First-principles data

amorphous In-Ga-Zn oxide (In:Ga:Zn = 1:1:4), O atom (bonded to 2 In and 2 Zn; 3.45 Å from the defect) at interstitial H (charge +1; as a hydroxyl; nearest metals Ga at 2.4 Å, Zn at 2.6 Å, In at 2.6 Å, Ga at 3.1 Å and Ga at 3.5 Å) | DFT (r2SCAN) (remark: not checked against measurements; a learned potential made the glass; without the cell's charged background, about 0.2 eV higher per unit of positive charge; with the core hole its sign may differ) | initial-state O 1s core-level binding energy shift relative to the O average in the defect-free film: 0.23 eV | defect-induced initial-state shift in the O 1s binding energy of the same atom: 0.12 eV
supported Ir5 cluster on the bare (10-10) facet of ZnO in the wurtzite (B4) structure, lowest-energy 2D structure, lying flat | r²SCAN+rVV10 (remark: the flat form isn't level) | shortest Ir-Ir bond length in the cluster: 2.34 Å | d_min(O_surf): 2.07 Å | q_B(cluster): 0.13 e | μ_spin(cluster), Hirshfeld: 3.0 μB | cluster–support adhesion energy, E_adh (gas-phase cluster fixed in the adsorbed geometry as reference, positive for binding): 7.65 eV
Ti2AlN in P63/mmc, interstitial H, another low site, H next to 3 Ti and 3 Al and 1 N, 2.03 Å from the nearest ideal Ti site | DFT (r2SCAN) | lowest of the three local vibrational mode energies of H (host atoms fixed): 100 meV | ħω_2 of H in the frozen host (ω_1 ≤ ω_2 ≤ ω_3): 100 meV | ħω_max of the three H modes (fixed host): 140 meV
the reaction Ta(CH3O)5* → Ta(CH3O)4* + CH3O* on Si-terminated TaSi2(10-12) | harmonic transition-state theory on optB88-vdW//rev-vdW-DF2 (remark: the same calculation in rev-vdW-DF2 missed its lab check on barriers) | log10 of the rate constant of the forward reaction in s⁻¹ at 200 °C: 12.0 | log10 of the rate constant of the forward reaction in s⁻¹ at 300 °C: 12.0 | log10 of the rate constant of the forward reaction in s⁻¹ at 400 °C: 12.0 | common logarithm of the rate constant of the back reaction in s⁻¹ per site, at 300 °C and unit coverages: 2.5 | log10 of the fraction of gas-phase collisions with the surface that lead to reaction at 300 °C: 0.0
Ru at the Σ11 (332)[1-10] symmetric tilt grain boundary in bcc Mo, substituting on the most compressed Mo site, one solute atom per 0.93 nm² | DFT (r2SCAN) (remark: this method missed its lab check) | segregation energy from substitutional solution in bulk molybdenum (negative when the solute is bound): -0.02 eV
amorphous Ga2O3, Ga atom (bonded to 5 O; 2.28 Å from the defect) at interstitial H (charge -1; as H on metal; nearest metals Ga at 1.6 Å, Ga at 2.3 Å, Ga at 2.6 Å, Ga at 2.7 Å and Ga at 3.1 Å) | HSE06 on r²SCAN geometries (remark: such values missed their lab check; a learned potential made the glass; usually not the lowest form at this charge; includes a lasting rearrangement of the glass) | NQCC C_Q for Ga-71: -16.6 MHz
otherwise clean Si(001)-2×1, reaction Br* + H* → HBr(g) (recombinative desorption) at the two atoms of one dimer (Si-Br and Ge-H), 2.36 nm² cell | RPBE//r²SCAN+rVV10 (remark: not checked against measurements) | energy of reaction to the separated products: 1.87 eV
otherwise clean GaN(11-20), reaction H2(g) + C2H5* → H* + C2H6(g) (exchange with a surface group; the molecule's H atom bonds to the surface group's C atom, and the rest of the molecule stays on the surface) at a surface Ga atom, a neighbouring N bears H, 1.14 nm² cell | r²SCAN+rVV10 | transition-state interatomic distance of the H–C bond made in the reaction: 1.53 Å | transition-state interatomic distance of the H–H bond broken in the reaction: 0.98 Å | transition-state interatomic distance of the Ga–C bond broken in the reaction: 2.15 Å | lower limit of the transition-state imaginary frequency: 1033 cm⁻¹
GaAs in F-43m, uniaxial tension along [100] superimposed on a constant hydrostatic pressure of 8 GPa, other stress components relaxed, stress and strain relative to the hydrostatic state | DFT (r2SCAN) | bond distance r_Ga–As (bond with the largest elongation, ε_tensile = 12.5%): 2.431 Å | bond distance r_Ga–As (bond with the largest elongation, ε_tensile = 15%): 2.445 Å | bond distance r_Ga–As (bond with the largest elongation, ε_tensile = 17.5%): 2.460 Å | bond distance r_Ga–As (bond with the largest elongation, ε_tensile = 20%): 2.476 Å | bond distance r_Ga–As (bond with the largest elongation, ε_tensile = 22.5%): 2.492 Å | bond distance r_Ga–As (bond with the largest elongation, ε_tensile = 25%): 2.507 Å
Σ5 (210) symmetric tilt grain boundary about the [001] axis in L12 Al₃Sc, with Ti substituting for Al, solute coverage of 2.68 nm⁻² | DFT (r2SCAN) | min. Ti-Al interatomic distance, d_min: 2.75 Å | min. Ti-Sc interatomic distance, d_min: 2.96 Å | change in grain boundary normal expansion with respect to the clean boundary: 0.06 Å
thermal ALD of RhAl on Al/Rh-terminated RhAl(110) from RhF6, then Al(CH3)2Cl, then H2, doses: 10 Pa for 2 s then 100 Pa for 10 s then 100 Pa for 10 s, with 5 s purges | a mean-field microkinetic model on rev-vdW-DF2 (worse than guessing on published processes) (remark: this model missed its lab check; saturation is unsure, as dense layers rebuild the surface; by-products leave only because the model's crowding weakens their binding; self-limited growth, off the film's composition, with solid AlF3 favoured; not yet steady; the outcome rests on a by-product's vapour pressure, which is very unsure) | net growth per cycle (GPC) of Al at 100 °C: 0.00 atoms/nm² | net growth per cycle (GPC) of Rh at 100 °C: 0.35 atoms/nm²
fragmentation of an isolated ZnCl(NC₄H₈) molecule into ZnCl⁻ and NC₄H₈ upon electron attachment, ligand: pyrrolidino | PBE0-D3(BJ)//ωB97X-D3(BJ) (remark: not checked against measurements) | reaction threshold energy from thermochemistry at 0 K: 0.58 eV
wurtzite AlN, Y–vacancy defect pair (Y(Al)–V(Al)), lowest-energy structure taken separately for each charge | hybrid DFT (HSE06) (remark: not checked against measurements) | lowest eigenvalue of the elastic dipole tensor in charge state -2, with the Fermi level at the VBM (positive for lattice expansion): -3.0 eV | middle eigenvalue of the elastic dipole tensor, charge state -2, E_F at the valence band maximum (positive for lattice expansion): 30.3 eV | highest principal component of the elastic dipole tensor, P_max (charge state -2, Fermi level at the valence band maximum, positive for expansion of the host): 31.3 eV
InP in F-43m, slip by 1/2[1-10] on (111), in the shuffle set, with 2×10²⁰ free electrons per cm³ | DFT (r2SCAN) | slip vector magnitude: 4.177 Å
Si2ON2 in Cmc21, F on N's site | DFT (r2SCAN) | d_NN(F–Si) at q = -2: 1.93 Å | fluorine displacement from the lattice site in the -2 charge state: 1.93 Å
V_O defect in amorphous InGaZnO₄, averaged across sites | DFT (r2SCAN) (remark: a learned potential made the glass; not checked against measurements) | lowest single-hop barrier, charge +2, vacancy moving: 0.62 eV
Ta(CH₃)NCl₂ adsorbed on (10-11)-oriented ε-TaN terminated by nitrogen atoms | r²SCAN+rVV10//rev-vdW-DF2 (remark: the same calculation in rev-vdW-DF2 missed its lab check) | formation energy w.r.t. Ta(s) + CH₄(g) + HCl(g) + NH₃(g) + H₂(g): -5.58 eV
4H-SiC in P6₃mc, C–C defect pair (C(Si)–Cᵢ), 4H polytype, charge +1, Cs symmetry, atom: one of the defect's two C, with 3 C as neighbours | DFT (r2SCAN) | Einstein wavenumber ν̃_E in the stiffest direction with the remaining atoms held fixed: 1123 cm⁻¹ | middle principal Einstein frequency of the atom with the rest of the lattice held fixed: 848 cm⁻¹ | lowest principal Einstein frequency of the atom with the rest of the lattice held fixed: 500 cm⁻¹
amorphous fluorinated silicon oxide (SiOF) with 7 at.% fluorine (simulation cell Si₃₆F₈O₆₈), one triplet O2 molecule, single-cell bottleneck, ring: 8 Si + 8 O, centre to nearest atom of unperturbed glass: 2.46 Å, shortest contact: O–O 2.63 Å | r²SCAN+rVV10 (remark: the glass is a bond-switching model; the search can miss sites where the gas takes an electron or reacts; the top is approximate, as no saddle converged) | hop length: 6.1 Å | maximum net displacement of a glass atom in the jump over the barrier: 0.3 Å | single-hop migration barrier from the shallower site (coarser settings): 0.28 eV | ΔE‡ for that one hop from the deeper to the shallower site (coarser settings): 0.36 eV
GaEt3 adsorbed on β-Si3N4(0001) with 6.0 OH and 6.0 NH per nm², coverage 0.67 per nm², intact | ωB97M-V//r²SCAN+rVV10 (remark: not checked against measurements; the surface is metastable, as it has a lower form) | adsorption energy, defined as E(adsorbate/surface) − E(surface) − E(free adsorbate): -1.01 eV
o-HfO₂ in Pca2₁, Hf-site W (W(Hf)), lowest-energy structure taken separately for each charge | hybrid DFT (HSE06) (remark: the supercell may bias an open shell's anisotropy; it may have changed its form; not checked against measurements) | ε(+2/+1) − E_VBM at +2% biaxial (001) strain: 3.140 eV
the 180° domain wall on (21-30) in wurtzite MgTe, an IDB* with a kink every 2½ cells, whose step moves those kinks, at -3% biaxial strain across the polar axis | DFT (r2SCAN) (remark: not checked against measurements) | σ_DW: 97.4 mJ/m² | areal energy barrier for rigid domain-wall motion by one step: 70.2 mJ/m² | ΔP (across the wall): 95.0 μC/cm²
reaction CH₃C(C)CHC(C)CH₂* + O* → CH₃C(C)CHC(C)CH* + OH* on the Ru(0001) surface | optB88-vdW//rev-vdW-DF2 (remark: the same calculation in rev-vdW-DF2 missed its lab check) | ΔE‡ from the separately adsorbed reactants: 1.86 eV
clean Ge(100)-p(2×2) surface with asymmetric dimers, C atom (bonded to 2 C and N) of intact adsorbed aniline, surface coverage 0.78 nm⁻² | PBEsol ΔSCF on r²SCAN+rVV10 geometries (remark: not checked against measurements; less sure, as electrons probably drifted into a level that the hole pulls down) | ΔBE(C 1s) vs. C bonded to N and 2 C in C6H5NH2(g): -0.30 eV
the gas-phase ligand exchange HfI4 + SiH2Cl2 → HfClI3 + SiH2ClI | ωB97X-D3(BJ) | entropy of activation at 298 K with respect to the free reactants (singlet channel, 1 bar standard state): -163.9 J/(mol K) | ZPE contribution to ΔH‡ relative to the separated reactants on the singlet surface: 2.2 kJ mol⁻¹
gaseous AuCl, name: gold monochloride | ωB97M-V without VV10//ωB97X-D3(BJ) | μ: 4.24 D
single Ir atom on freestanding pristine monolayer 1T-PtS₂ | r²SCAN+rVV10 (remark: this method missed its lab check) | −ΔE_ads at the most stable site, relative to the free atom: 4.70 eV | saddle-point energy for passing through, measured from the free-atom limit: -1.47 eV | E_f at the lowest-energy site (μ_Ir = bulk Ir): 2.88 eV | transition-state energy for passing through the sheet, relative to bulk Ir: 6.11 eV
ZnTe in F-43m, slip by 1/6[11-2] on (111), in the glide set, under 2% compressive biaxial strain in the plane | HSE06 on r²SCAN geometries (remark: not checked against measurements) | unstable stacking-fault energy, relaxed only along the normal: 667 mJ/m² | γ-surface energy at the full slip vector, atoms relaxed only perpendicular to the slip plane: 15.5 mJ/m²
a free-standing (01-12) film of 6 cation layers cut from α (corundum, R-3c) Al2O3, indexed on a 4.8 × 4.8 × 13.0 Å cell, bare | r²SCAN+rVV10 (remark: not checked against measurements) | interlayer separation Δz between cation planes 1 and 2 (plane 1 at the surface, two-face average): 1.279 Å | interlayer separation Δz between cation planes 2 and 3 (plane 1 at the surface, two-face average): 2.118 Å | interlayer separation Δz between cation planes 3 and 4 (plane 1 at the surface, two-face average): 1.385 Å
interstitial F at the coincidence interface of Si-terminated NiSi2(111) with Ti-terminated TiN(111), solute coverage 1 atom per 0.88 nm², 7:12 coincidence cell, 10.9° rotation, TiN strained -2.8% and -2.8% | DFT (PBEsol) (remark: the same calculation in r2SCAN missed its lab check; an idealized interface, with no sites tried inside the TiN; the conductor would break within itself first) | Rice-Wang change in cleavage work per impurity atom (negative when embrittling), impurity left on the NiSi₂ side of the cleaved interface: -1.57 eV
wurtzite Al₀.₆₇Sc₀.₃₃N with 2.08% Mg on the cation sublattice and 2.08% O on the anion sublattice, stress-free, Al₃₁Sc₁₆MgN₄₇O SQS supercell, one configuration, monodomain | DFT (LDA) (remark: not checked against measurements) | elastic constant C11: 306 GPa | elastic constant C12: 159 GPa | elastic constant C13: 142 GPa | elastic constant C33: 175 GPa | elastic constant C44: 102 GPa
solid Ru(C5Me5)(C5H7N2) (C5H7N2 has SMILES Cc1cc(C)[n-]n1), molecular solid, space group P212121, 4 formula units in the primitive cell | rev-vdW-DF2 | average Ru–N bond length: 2.183 Å | average Ru–C bond length: 2.176 Å | shortest intermolecular d(N···H): 2.58 Å | shortest intermolecular d(C···H): 2.80 Å | shortest intermolecular H···H distance: 2.30 Å